First-principles data

Q: What does a collision-limit estimate on ωB97M(2)//PBE0-D3(BJ) give for the gas-phase reaction AsCl → As + Cl (remark: not checked against measurements)?
A: The log10 of an upper bound on the high-pressure rate constant in s⁻¹ (200 °C) is -18.7, the log10 of an upper bound on the high-pressure rate constant in s⁻¹ (300 °C) is -12.9 and the log10 of an upper bound on the high-pressure rate constant in s⁻¹ (400 °C) is -8.8.

Task: estimate the DFT (r2SCAN) result for a Zn atom (bonded to 4 O; 2.01 Å from the defect) at an O vacancy (charge +2; the missing O was bonded to 1 In, 1 Ga and 1 Zn; nearest metals In at 1.9 Å, Zn at 2.0 Å, Ga at 2.5 Å, Ga at 3.1 Å and Ga at 3.3 Å) in amorphous InGaZnO4 (cooled at 270 K/ps) (remark: not checked against measurements; a learned potential made the glass; without the cell's charged background, about 0.2 eV higher per unit of positive charge; with the core hole its sign may differ).
Answer: initial-state Zn 1s binding-energy shift (relative to its element's mean in the defect-free film) 0.45 eV and initial-state Zn 1s binding-energy shift (relative to the same atom without the defect) 0.69 eV

Q: What does r2SCAN+rVV10//rev-vdW-DF2 give for the reaction CH3C(C)C(CH3)CO* + O* → CH2C(C)C(CH3)CO* + OH* on Ru(10-15) (remark: not checked against measurements)?
A: The reaction energy (each species adsorbed separately) is -0.23 eV.

Task: estimate the r2SCAN molecular dynamics result for one impact of a neutral 5 eV F atom on bare monoclinic HfO2(-111) (incident along the normal, on a line that passes 0.80 Å from O 1.2 Å below the top and 1.59 Å from Hf 1.2 Å below the top, slab at 0 K, depths below the host's highest atom, negative above it) (remark: one trajectory, not a mean).
Answer: distance from the projectile to its nearest atom (at 59.1 fs) 2.13 Å, distance from the projectile to its nearest atom (at 87.6 fs) 2.44 Å, distance from the projectile to its nearest atom (at 114.6 fs) 1.95 Å, distance from the projectile to its nearest atom (at 144.6 fs) 2.12 Å, distance from the projectile to its nearest atom (at 210.6 fs) 1.94 Å and distance from the projectile to its nearest atom (at 252.3 fs) 1.96 Å

Q: What does LDA on r2SCAN+rVV10 geometries give for a proton bound to O at the 180° domain wall on (100) in polar orthorhombic (Pca21) HfO2 (with the tetragonal pattern reversed and the polar layers in register, charge +1, defect at (0.25, 0.75, 0.25) of the non-polar parent's cell, 3-fold O site, one defect per 51 Å² of wall, wall moving with oxygen crossing the cation plane) (remark: not checked against measurements)?
A: The barrier for the same area of wall without the defect is 0.124 eV.

Task: estimate the ωB97M-V/C-PCM//B3LYP-D4 result for the oxidation of the SiGeSn model compound Si(SiH3)(SnH3)(OH)–H at the Si–H bond with HO2⁻ in aqueous solution (extra explicit H2O: 3, etchant: 1 mol/L, reaction type: multistep oxidation) (remark: this method missed its lab check; the change with temperature is unreliable; probably too high, as this functional overestimates saddles with a long O-O bond).
Answer: log10 of the Eyring rate per bond in s⁻¹ (80 °C, 1 mol/L of etchant) 1.4

Q: What does optB88-vdW//rev-vdW-DF2 give for the surface reaction Nb(CO)4_ads → Nb(CO)3_ads + CO_ads on NbSi2(10-12), Si termination (remark: this method puts whole depositions too far uphill; the surface itself rearranges)?
A: The reaction energy (each species adsorbed separately) is -0.33 eV.

Task: estimate the HSE06 on r2SCAN geometries result for an O atom (neighbours In at 2.12 Å (which has 5 O), In at 2.24 Å (6 O), In at 2.26 Å (5 O), In at 2.30 Å (6 O); 6.18 Å from the defect) at an O vacancy holding one H (charge 0; as H on metal; the missing O was bonded to 2 In and 2 Zn; nearest metals In at 2.0 Å, Zn at 2.1 Å, In at 2.2 Å, Zn at 2.3 Å and Zn at 3.0 Å) in non-crystalline In-Zn oxide of metal composition In:Zn = 1:1 (remark: not checked against measurements; a learned potential made the glass; it may ionize in a larger cell; this form is never the stable one in HSE06).
Answer: isotropic ¹⁷O hyperfine coupling -58.5 MHz, principal ¹⁷O hyperfine value (smallest in size) -45.8 MHz, principal ¹⁷O hyperfine value (middle in size) -46.5 MHz and principal ¹⁷O hyperfine value (largest in size) -83.2 MHz